1. AsPRb2S4 (space group #1): MS2 (remark: doubtful: it includes the strain energy of another functional's geometry) RbAsS2–RbPS2 mixing energy (Cc endmembers as reference) -2.569 meV per atom